formula & symmetry & system & functional & result \\
\hline
hexagonal BeBaSi & P-6m2 & - & r2SCAN+rVV10 & enthalpy of formation -0.25 eV atom⁻¹ \\
trigonal In2TeO6 & P312 & temperature: 300 & Boltzmann equation in PET-MAD, on a structure that the potential relaxed and DFT didn't & MLIP-BTE ⟨κ_lat⟩ at room temperature 9.70 W/(m K); lattice thermal conductivity (LTC) along the highest-LTC direction, MLFF-based BTE, 300 K 10.11 W/(m K); min. principal κ_L (300 K, BTE, MLIP) 8.86 W/(m K); MLIP-based Boltzmann-transport lattice thermal conductivity anisotropy (highest/lowest direction) at room temperature 1.14; MLIP-BTE average κ_lat at room temperature with no isotope scattering 9.76 W/(m K); mean relative phonon linewidth at room temperature (BTE, machine-learning potential) 1.21 % \\